Computed values

Within transition-state theory on optB88-vdW//r²SCAN+rVV10 (no better than guessing on published processes), the initial uptake of HfCl4 after the inhibitor hexafluoroacetylacetone (enol) (100 Pa; a full layer wherever it stays) on clean tungsten (110) versus OH-terminated amorphous SiO2 (4.1 OH/nm²) (precursor partial pressure 10 Pa) (remark: r2SCAN+rVV10 missed its lab check on sticking probabilities; first steps on ideal surfaces, not a film's selectivity; one patch of a glass that a learned potential made; the limits are for a further step that takes 1 s or no time; the slab has a lower form; this approach missed its lab check on selectivity; uptake on W(110) is rough) is found to have a minimum log10 ratio of the uptake rate on W(110) to that on SiO2 at 150 °C of -4.4, a minimum log10 ratio of the uptake rate on W(110) to that on SiO2 at 250 °C of -7.0, a minimum log10 ratio of the uptake rate on W(110) to that on SiO2 at 350 °C of -8.6, an upper limit of log10(R_W(110)/R_SiO2) for uptake at 150 °C of 0.0, an upper limit of log10(R_W(110)/R_SiO2) for uptake at 250 °C of 0.0 and an upper limit of log10(R_W(110)/R_SiO2) for uptake at 350 °C of 0.1.